Calculated properties

## TeSe2 (C2)
SG4 results
remark: doubtful: it includes the strain energy of another functional's geometry
formation energy: 0.04 eV per atom

## Ta$_2$NbSn$_2$ (#127)
HSE results
volume: 19.5 Å³ per atom

## LiLaPtSn (F-43m), on the lattice of LiScPtSn
MS2 results
calculated smallest direct gap: 1.279 eV

## ilmenite-type MgGeO$_3$ (#148), -3% uniaxial strain along [0001], other dimensions held
GGA-PBEsol results
lowest optical phonon at the zone centre (negative if imaginary): 205.3 cm⁻¹
mean electronic relative permittivity: 3.663
long-wavelength refractive index (mean over directions): 1.914
birefringence (extraordinary less ordinary index): -0.102
experimental value: unstrained MgGeO3 (phase not stated): refractive index 1.755 (at 589 nm, middle principal value)

## AgAu$_2$TeSe$_3$I (#8), +3% uniaxial strain along [001]
RS-DDH results
calculated smallest direct gap: 1.478 eV

## In$_7$P$_4$Sb$_3$ (#160)
optB88-vdW results
remark: doubtful: it includes the strain energy of another functional's geometry
formation energy: -0.11 eV per atom

## Ca$_2$NI (#194), at 0.5 GPa
SevenNet-0 (machine-learned potential) results
volume: 23.1 Å³ per atom

## AlAsO$_4$ (#63)
GGA-PBEsol results
shear modulus (Hill average): 72.40 GPa
Young's modulus (Hill average): 178.2 GPa
Poisson's ratio (Hill average): 0.230
longitudinal speed of sound in a polycrystal: 6.896 km/s
transverse speed of sound in a polycrystal: 4.082 km/s